Calculated properties

We ran r2SCAN+rVV10 on the (0001) surface of corundum-type In$_2$O$_3$ (thickness t = 4.9 Å) (remark: doubtful: it includes the strain energy of another functional's geometry) and found that its surface energy is 1.6 J/m².
We ran r²SCAN on the (10-10) surface of TiPdGe in P-62m (7.6 Å film) and found that its surface energy is 1.7 J/m².
We ran LDA on the (111) surface of F$_2$Pb in Fm$\bar{3}$m, cubic (thickness t = 13.6 Å) (remark: doubtful: it includes the strain energy of another functional's geometry) and found that its surface energy is 0.3 J/m².
We ran r²SCAN on the (010) surface of ordered TaW$_{0.5}$Mo$_{1.5}$ in Amm2, orthorhombic (thickness t = 9.2 Å) (remark: doubtful: it includes the strain energy of another functional's geometry) and found that its surface energy is 2.9 J/m².
Experiment gives MgO (Fm-3m) a mean surface energy of 1 J/m² (298 K, in vacuum or inert gas). When the (11$\bar{2}$0) surface of B4 MgO (thickness t = 9.9 Å) is calculated with LDA (remark: doubtful: it includes the strain energy of another functional's geometry), the surface energy is 1.7 J/m².
We ran LDA on the (010) surface of Al$_5$Cu$_2$ in P$\bar{1}$, triclinic (thickness t = 11.3 Å) and found that its surface energy is 1.2 J/m².
We ran MACE-MPA-0 (machine-learned potential) on the (100) surface of beta-AlGaO$_3$ in C2/m, monoclinic (thickness t = 17.9 Å) and found that its surface energy is 0.4 J/m².
We ran SevenNet-l3i5 (machine-learned potential) on the (11$\bar{2}$0) surface of NiAs-type TeZr (thickness t = 7.5 Å) and found that its surface energy is 0.8 J/m².
We ran PET-MAD-S 1.6 (machine-learned potential) on the (110) surface of Na$_2$Se$_3$ in Cmc2$_1$, orthorhombic (thickness t = 5.8 Å) and found that its surface energy is 0.2 J/m².
We ran MACE-MPA-0+D3(BJ) (machine-learned potential) on the (100) surface of GaO$_6$Sr$_2$Ta in I4/m, tetragonal (thickness t = 11.1 Å) and found that its surface energy is 1.4 J/m².
Measurements on N4Si3 (phase not stated) find a mean surface energy of 1.8 J/m² (clean powder). When the (0001) surface of beta-N$_4$Si$_3$ (thickness t = 7.3 Å) is calculated with PET-OMAD-S (machine-learned potential), the surface energy is 2.8 J/m².
When the (100) surface of InGaAs2 in C2 (14.8 Å film) is calculated with GGA-PBE, the surface energy is 0.5 J/m².